## Zn6In5GaAs6Te6 (space group Pm)
r2SCAN+rVV10 results
net magnetic moment: 0.00 μB/atom

## half-Heusler lithium magnesium nitride
DFT-HSE06 results
net magnetic moment: 0.00 μB/atom

## Pd2HfGa (space group #194)
DFT-PBEsol results
net magnetic moment: 0.00 μB/atom

## Gd2B5 (space group #14)
DFT-r2SCAN results
net magnetic moment: 0.00 μB/atom

## Li2Y14IrO14I7Br12 (space group P-1)
DFT-r2SCAN results
net magnetic moment: 0.00 μB/atom

## Pt7Cu2 (space group P-31m)
DFT-r2SCAN results
net magnetic moment: 0.00 μB/atom

## BeGaAlSiN4 (space group #7)
DFT-r2SCAN results
net magnetic moment: 0.00 μB/atom

## Lu7Pd6 (space group #25)
r2SCAN+rVV10 results
remark: the magnetic order is undecided
net magnetic moment: 0.00 μB/atom

## TlAlW2O8 (space group P-3m1)
DFT-r2SCAN results
net magnetic moment: 0.00 μB/atom

## FeIr3 (space group Pm-3m)
DFT-r2SCAN results
net magnetic moment: 0.00 μB/atom

## Mg5TeSe3S (space group #166)
DFT-r2SCAN results
net magnetic moment: 0.00 μB/atom

## Mg2NiF6 (space group #136)
DFT-r2SCAN results
net magnetic moment: 0.00 μB/atom